wurtzite BeS, ε$_{biax}$ = +2% in the (0001) plane by HSE06+BSE -> 589 nm refractive index with excitonic contributions included 2.478
tetragonal Cr$_{2}$Mn$_{3}$Al (space group P4/mmm, tetragonal), ε$_{biax}$ = +1.5% in the (001) plane by PBEsol -> average volume per atom 11.3 Å³/atom
tetragonal Y$_{2}$Lu$_{2}$O (space group P4/mmm, tetragonal) by HSE06 -> DOS near E$_{F}$ (about ±0.2 eV) 0.940 states/eV per atom
cubic CaTiF$_{6}$ (space group Fm$\bar{3}$m, cubic) by r²SCAN+D3(BJ) -> static k value 5.8
Ca2CuSnN (space group P4/mmm) by r2SCAN -> DOS near E$_{F}$ (about ±0.2 eV) 0.733 states/eV per atom, Drude plasma energy ħω_p averaged over directions 3.224 eV, free-carrier plasma energy in the ab plane 2.813 eV, unscreened plasma frequency along c 3.919 eV, direction-averaged ρλ 19.77 10⁻¹⁶ Ω m², bulk resistivity × MFP, basal plane 19.02 10⁻¹⁶ Ω m²
BaMg2PAs (space group P3m1) by PBEsol -> lowest optical-branch frequency at the BZ center (negative for an imaginary mode) 94.80 cm⁻¹, mean phonon thermal conductivity κ$_{ph}$ at a temperature of 300 K 4.993 W/m-K, κ$_{L}$ perpendicular to c at 300 K 5.395 W/m-K, lattice thermal conductivity in the c direction at 300 K 4.190 W/m-K, Tr(κ$_{L}$)/3 at 300 K with zero isotopic mass variance 5.055 W/m-K
SnGe5Si2 (space group Cmm2), +1.5% biaxial strain in the (001) plane by r2SCAN (remark: doubtful: the gap is so narrow that the bands may be crossed or inverted) -> computed energy gap 0.06 eV
rhombohedral GaAl$_{2}$BAs$_{4}$ (space group R3m, rhombohedral) by WC -> average electron effective mass 0.11 m₀
orthorhombic CaLaNiCu (space group Amm2, orthorhombic), [001] axis strained uniaxially by -4.5% by PET-OMAD-S (machine-learned potential) (remark: doubtful: it relaxed to a cell whose proportions differ from the given one's by over 8%) -> average volume per atom 21.7 Å³/atom
Na2LaScSeS3 (space group Pm), +2% biaxial strain in the (010) plane by WC -> strain-induced change in total energy 5.188 meV/atom, avg. in-plane stress (+ = tension) 1.723 GPa
tetragonal Ag$_{8}$Al (space group I4/mmm, tetragonal), ε$_{biax}$ = -1.5% in the (110) plane by rev-vdW-DF2 -> computed energy gap 0.00 eV
Pb7SnS8 (space group Fm-3m) by r²SCAN0 -> average volume per atom 26.2 Å³/atom
orthorhombic Ti$_{2}$AlSiGe (space group Imm2, orthorhombic) by PBEsol -> DOS near E$_{F}$ (about ±0.2 eV) 0.524 states/eV per atom, Hill-averaged shear modulus G$_{H}$ 78.34 GPa, VRH-averaged elastic modulus E 196.7 GPa, ν (Hill average) 0.256, isotropic aggregate V$_{P}$ 7.001 km s⁻¹, S-wave velocity of the polycrystalline material 4.011 km s⁻¹
BaYAgS3 (space group Cmcm) by PET-OMAD-S (machine-learned potential) -> Hill-averaged shear modulus G$_{H}$ 28.06 GPa, VRH-averaged elastic modulus E 71.91 GPa, ν (Hill average) 0.281, isotropic aggregate V$_{P}$ 4.253 km s⁻¹, S-wave velocity of the polycrystalline material 2.347 km s⁻¹, θ$_{D}$ from elastic constants 272.3 K
tetragonal Cs$_{2}$SrF$_{4}$ (space group I4/mmm, tetragonal), ε$_{biax}$ = +0.5% in the (001) plane by PBEsol+D3(BJ) -> computed minimum direct energy gap 5.930 eV
Cu3SbS2Te2 (space group Cmm2) by HSE06 -> computed energy gap 0.00 eV
tetragonal MgZn$_{2}$O$_{3}$ (space group I$\bar{4}$m2, tetragonal), ε$_{biax}$ = -0.75% in the (110) plane by rigid-ion Morse (force field) -> average volume per atom 11.8 Å³/atom
monoclinic KTl$_{2}$TaO$_{4}$ (space group Cm, monoclinic) by N12 -> formation energy per atom -1.81 eV atom⁻¹
Ta5NbCN2 (space group P3m1) by HSE06 (remark: doubtful: it includes the strain energy of another functional's geometry) -> formation energy per atom -0.88 eV atom⁻¹
trigonal Al$_{6}$P$_{5}$As (space group P3m1, trigonal) by MS2 -> average volume per atom 20.8 Å³/atom
monoclinic Hg$_{3}$Zn$_{3}$Se$_{4}$Te$_{2}$ (space group Cm, monoclinic), under an applied pressure of 1.5 GPa by B1WC -> computed energy gap 0.75 eV
rhombohedral ordered Mg$_{0.5}$Zn$_{0.5}$O (space group R3m, rhombohedral), under an applied pressure of 4 GPa by r²SCAN+D4 -> static k value 6.7
Ti2W (space group I4/mmm), +3% biaxial strain in the (001) plane, other dimensions held by vdW-DF2 -> lowest optical-branch frequency at the BZ center (negative for an imaginary mode) 136.7 cm⁻¹
orthorhombic BeZnTeSe (space group Pmc2$_{1}$, orthorhombic) by PET-MAD-S 1.6 (machine-learned potential) -> S-wave velocity of the polycrystalline material 2.590 km s⁻¹, θ$_{D}$ from elastic constants 302.6 K